First-principles data

## RbNa₂Th₆Mg₈P₈N₆H (I4/mmm, #139)
r2SCAN results
weighted surface energy of the Wulff shape: 0.47 J/m2
surface area fraction of the dominant form on the equilibrium crystal shape: 71 %
flatness of the Wulff construction: 5.12
elongation of the Wulff shape: 1
Wulff crystal sphericity: 0.60
formation energy at a particle size of 5 nm: -1.155 eV atom⁻¹

## YTiGe (P4/nmm)
r2SCAN results
net magnetization: 0.2 Bohr magnetons per atom

## Co₂HfSi (Cmcm, #63)
r2SCAN results
formation energy of the most stable exchange antisite pair: 3.14 eV

## BaBi₂Se₄ (R-3m, #166)
HSE06 results
theoretical E_gap: 1.1 eV

## TlIn₂GaO₄(OH)₄(001) surface (P2₁, #4)
r2SCAN+rVV10 results
ionisation energy I at the semilocal level: 7.30 eV
E_vac − E_CBM (semilocal DFT): 5.36 eV

## MnRh₂ZnSb (P4/nmm, #129)
PBEsol results
ρ: 9.53 g/cc
total density of states (TDOS) at EF: 0.49 per eV per atom

## Ti7C6 (P-1), (-125) surface
r2SCAN results
electron work function: 4.0 eV

## RhIrCu₂ (P4mm, #99)
r2SCAN results
net magnetization: 0.0 Bohr magnetons per atom